DFT results

Q: What does r2SCAN give for Al2NbTi (P4/mmm)?
A: The width of hyperbolic range is 0.00 eV and the mean interband ε2 from 800 to 2500 nm is 35.

Q: What does r2SCAN+rVV10 give for Ba2Pt3AuBi4 (P-4m2)?
A: The width of hyperbolic range is 0.00 eV and the mean interband ε2 from 800 to 2500 nm is 30.

Q: What does r2SCAN give for Ag4Mg (C2/m)?
A: The width of hyperbolic range is 0.00 eV and the mean interband ε2 from 800 to 2500 nm is 17.

Task: estimate the r2SCAN result for Sc2TiAl (P4/mmm).
Answer: width of hyperbolic range 0.00 eV and mean interband ε2 from 800 to 2500 nm 33

Q: What does r2SCAN give for InZn4Ag4 (I4/mmm)?
A: The width of hyperbolic range is 0.00 eV and the mean interband ε2 from 800 to 2500 nm is 30.

Q: What does r2SCAN give for AuCu2Y2 (C2/m)?
A: The width of hyperbolic range is 0.00 eV and the mean interband ε2 from 800 to 2500 nm is 45.

Task: estimate the r2SCAN result for SnIn3Ir (C2/m).
Answer: width of hyperbolic range 0.00 eV and mean interband ε2 from 800 to 2500 nm 47

Task: estimate the r2SCAN result for Sn2CuRhLa (P4/nmm).
Answer: width of hyperbolic range 0.00 eV and mean interband ε2 from 800 to 2500 nm 29

Q: What does r2SCAN give for InAgY2 (P4/mmm)?
A: The width of hyperbolic range is 0.00 eV and the mean interband ε2 from 800 to 2500 nm is 23.

Task: estimate the r2SCAN result for ZnRh4Ti5 (P4/mmm).
Answer: width of hyperbolic range 0.00 eV and mean interband ε2 from 800 to 2500 nm 33

Q: What does r2SCAN give for AgAl4 (I4/mmm)?
A: The width of hyperbolic range is 0.00 eV and the mean interband ε2 from 800 to 2500 nm is 70.

Task: estimate the r2SCAN result for Zn2Cu4Sc3 (C2/m).
Answer: width of hyperbolic range 0.00 eV and mean interband ε2 from 800 to 2500 nm 41

Q: What does r2SCAN give for Ca2CuAg3 (Fmmm)?
A: The width of hyperbolic range is 0.28 eV and the mean interband ε2 from 800 to 2500 nm is 13.

Q: What does r2SCAN give for Al4AgPdSr2 (Amm2)?
A: The width of hyperbolic range is 0.00 eV and the mean interband ε2 from 800 to 2500 nm is 29.

Task: estimate the r2SCAN+rVV10 result for Cu3Te4 (C2/m).
Answer: width of hyperbolic range 0.00 eV and mean interband ε2 from 800 to 2500 nm 32

Task: estimate the r2SCAN+rVV10 result for BaCu (P63/mmc).
Answer: width of hyperbolic range 0.00 eV and mean interband ε2 from 800 to 2500 nm 27

Q: What does r2SCAN give for Y2PtCu3Ge4 (P-4m2)?
A: The width of hyperbolic range is 0.00 eV and the mean interband ε2 from 800 to 2500 nm is 35.

Q: What does r2SCAN give for Ti2IrN (R-3m)?
A: The width of hyperbolic range is 0.00 eV and the mean interband ε2 from 800 to 2500 nm is 35.

Task: estimate the r2SCAN result for Tl8RhLa2 (P4/mmm).
Answer: width of hyperbolic range 0.00 eV and mean interband ε2 from 800 to 2500 nm 57

Q: What does r2SCAN give for CaPd4Al3 (R-3m)?
A: The width of hyperbolic range is 0.00 eV and the mean interband ε2 from 800 to 2500 nm is 28.

Task: estimate the r2SCAN result for Cu2NiMg8 (C2/m).
Answer: width of hyperbolic range 0.00 eV and mean interband ε2 from 800 to 2500 nm 39

Task: estimate the r2SCAN result for Rh2MoMg (P4/mmm).
Answer: width of hyperbolic range 0.00 eV and mean interband ε2 from 800 to 2500 nm 35

Task: estimate the r2SCAN result for Ga3IrHf4 (Pmm2).
Answer: width of hyperbolic range 0.00 eV and mean interband ε2 from 800 to 2500 nm 41

Task: estimate the r2SCAN result for CuNi3La3 (Cmcm).
Answer: width of hyperbolic range 0.00 eV and mean interband ε2 from 800 to 2500 nm 44